Simulation summary

At the HSE06@PBE level, a (0001)-oriented surface of ordered Si₀.₅Sn₀.₅ (P6̄m2) (20.9 Å film, hydrogen-capped) shows an ionization potential (IP) of 4.55 eV.